Calculated properties

Q: What does r2SCAN+rVV10 give for the etch step (*NH)2(*O)SiF + HCl(g) → (*NH)(*O)SiClF···*NH2 (HCl adding across the Si-N back bond; NH in place of two of the site's O neighbours) on silanol-terminated alpha-cristobalite SiO2 (101) surface, 4.9 OH nm⁻², all single silanols (periodic surface cell, 1.63 nm² in area) (remark: not checked against measurements)?
A: The adsorption energy before reaction (negative if bound) is -0.41 eV and the energy change from the separated reactants to the product is -0.06 eV.

Task: estimate the RPBE//r2SCAN+rVV10 result for the etch step (*Si)3Si• + CCl4(g) → (*Si)3SiCl + CCl3(g) (the dangling bond taking Cl from CCl4) on Si(111) with a single hydrogen atom chemisorbed on each first-layer silicon atom (simulation box with 1.15 nm² in-plane area) (remark: not checked against measurements).
Answer: reactant adsorption energy (negative if bound) 0.24 eV, ΔE_rxn with reactants and products at infinite separation -1.28 eV, E(adsorbed products) − E(separated reactants) -1.10 eV and desorption energy of the gas-phase product -0.18 eV

Task: estimate the HSE06-D3(BJ)//r2SCAN+rVV10 result for the etch step (*C)3Si(OH) + HBr(g) → (*C)3SiBr + H2O(g) (HBr replacing OH) on 4H-SiC(0001), with one OH on each top Si atom (0.98 nm² cell) (remark: not checked against measurements; on the hexagonally stacked one of this polytype's two terraces).
Answer: reactant adsorption energy (negative if bound) -0.33 eV, ΔE_rxn with reactants and products at infinite separation 0.32 eV, E(adsorbed products) − E(separated reactants) -0.12 eV and desorption energy of the gas-phase product 0.44 eV

Task: estimate the rev-vdW-DF2//r2SCAN+rVV10 result for the reaction SiH2Cl2(g) → SiH2Cl* + Cl* (dissociative adsorption) at the two atoms of one dimer (bare Si and bare Si) on H-terminated Si0.5Ge0.5(001)-(2×1) apart from the reaction site, pseudomorphically strained to Si (−2.0%) (slab model with a 2.36 nm² lateral cell) (remark: not checked against measurements; one random arrangement of the alloy).
Answer: adsorption energy before reaction (negative if bound) -0.37 eV and energy change on going from the separated reactants to the product -2.15 eV

Q: What does HSE06-D3(BJ)//r2SCAN+rVV10 give for the etch step (*N)2(*NH)Si(OH) + HCl(g) → (*N)(*NH)SiCl(OH) + *NH (HCl breaking the Si-N back bond (to *N)) on β-Si3N4(0001) with 6.0 OH and 6.0 NH per nm² (1.50 nm² cell) (remark: not checked against measurements; the surface is metastable, as it has a lower form)?
A: The reactant adsorption energy (negative if bound) is -0.36 eV and the E_rxn (product minus isolated reactants) is 0.45 eV.

Q: What does HSE06-D3(BJ)//r2SCAN+rVV10 give for the etch step *Hf + *OH + HCl(g) → *Hf-Cl + H2O(g) (HCl turning OH into H2O; once the site has reacted with 1 HCl) on clean m-HfO2(-111) (periodic surface cell, 1.31 nm² in area) (remark: not checked against measurements)?
A: The adsorption energy before reaction (negative if bound) is -0.52 eV and the reaction energy to the adsorbed products, referenced to the separated reactants, excluding desorption is -0.92 eV.

Task: estimate the r2SCAN+rVV10 result for the reaction GaCl(g) + H* → GaHCl* (insertion in a surface bond) at a surface Ga atom on hydrogen-covered GaN(0001) (H coverage of 3/4 monolayer, surface supercell of 1.05 nm²) (remark: not checked against measurements).
Answer: adsorption energy before reaction (negative if bound) -1.84 eV and energy change on going from the separated reactants to the product -1.86 eV

Task: estimate the HSE06-D3(BJ)//r2SCAN+rVV10 with a ωB97M-V cluster correction result for the etch step (*Ge)(*GeH)2GeH + H2O(g) → (*Ge)(*GeH)GeH(OH) + *GeH2 (H2O breaking the Ge-Ge chain bond) on Ge(110) with a single hydrogen atom chemisorbed on each first-layer germanium atom (simulation box with 1.36 nm² in-plane area) (remark: not checked against measurements).
Answer: reactant adsorption energy (negative if bound) -0.14 eV and E_rxn (product minus isolated reactants) 0.91 eV